| formula | space group | functional | intraband plasma frequency [eV] | square root of the mean-square Fermi velocity [×10⁵ m/s] | figure of merit ρ0λ [×10⁻¹⁶ Ω m²] | plasma frequency along the direction where it is lowest [eV] | ħω_p (max) [eV] | resistivity scaling figure of merit ρλ for the best axis [×10⁻¹⁶ Ω m²] |
|---|---|---|---|---|---|---|---|---|
| TaNi₁₂Si₃ | No. 123 | DFT-r2SCAN | 2.19 | 3.07 | 32.2 | 1.22 | 2.53 | 23.7 |
| Au₁₄ZnGa | No. 65 | DFT-r2SCAN | 7.00 | 10.4 | 10.8 | 6.90 | 7.16 | 10.4 |
| Ba₂Pd₂Bi | No. 15 | r2SCAN+rVV10 | 1.97 | 2.64 | 37.3 | 1.31 | 2.45 | 27.1 |
| Ba3Pt2Zn | Pnma | DFT-r2SCAN | 1.52 | 2.41 | 56.7 | 1.19 | 1.88 | 40.2 |